{"compound": "reaction Mo(PF3)6* → Mo(PF3)5* + PF3* on Si-terminated tetragonal MoSi2(112) precovered with 1.8 PF3 per nm²", "system": "simulation cell of 1.65 nm² in the surface plane", "method": "rev-vdW-DF2", "remark": "this method missed its lab check on clean surfaces' barriers; counts from the reactant's rearranged layer", "ETS − E(gas-phase reactant) [eV]": 0.57, "change in transition-state energy from the clean surface, with both energies relative to the gas [eV]": -0.26}
{"compound": "diamond(111), with one H on each top C atom", "system": "ordered monolayer of the alkyne C6H10 (C-H* + R-C≡CH → C-CH=CHR*, R = butyl), 3.65 molecules per nm², 1 per cell", "method": "rev-vdW-DF2", "remark": "this kind of calculation missed its lab check; such tilts were far too large", "cant angle of the chains from the surface normal [deg]": 55}